crystal & space group & system & measured & method & result \\
\hline
CoCu & Pmmn & - & - & DFT-PBEsol & volume 10.8 Å³/atom \\
HfTaSiGe & Pmm2 & at 16 GPa & - & LDA+SOC & density of states within about 0.2 eV of the Fermi level 0.445 states/eV per atom \\
Pt2In3 & P-3m1 & - & a = 4.53, c = 5.51 Å (D5_13) & DFT-PBEsol & density 12.30 g/cm³; mean distance to the nearest neighbour 2.726 Å; lattice constant a 4.542 Å; lattice constant c 5.548 Å; mean distance from the In site to its first shell of neighbours 2.960 Å \\
zinc-blende CuCl & F-43m & -1% uniaxial strain along [001] & - & MACE-MPA-0 (machine-learned potential) & energy relative to the unstrained cell 0.102 meV/atom; uniaxial stress, positive in tension -0.153 GPa \\